Calculated properties

| Formula | Symmetry | Case | experiment | Method | Result |
|---|---|---|---|---|---|
| silicon monotelluride | Cmc2₁ | - | - | r²SCAN and r²SCAN+rVV10 | frequency of the highest polar LO mode 510 cm⁻¹ |
| manganese nitrate | Pa3̄ | - | Mn(NO3)2 (phase not stated): formation enthalpy -576.26 kJ/mol (298 K) | r²SCAN+U | formation enthalpy -0.80 eV/atom |
| CuInSnS₄ thiospinel | Imma | - | - | r2SCAN meta-GGA | frequency of the strongest IR mode 219 cm⁻¹; IR intensity of the most intense mode 718 km/mol; IR intensity summed over all modes 2181 km/mol; frequency of the highest polar LO mode 353 cm⁻¹ |
| lithium triniobate | C2/c | valence-band holes | - | HSE06+SOC | Seebeck coefficient (1e+18 cm⁻³ doping, 300 K) 641 μV K⁻¹; Seebeck coefficient (1e+19 cm⁻³ doping, 300 K) 443 μV K⁻¹; Seebeck coefficient (1e+20 cm⁻³ doping, 300 K) 252 μV K⁻¹; Seebeck coefficient (1e+21 cm⁻³ doping, 300 K) 109 μV K⁻¹ |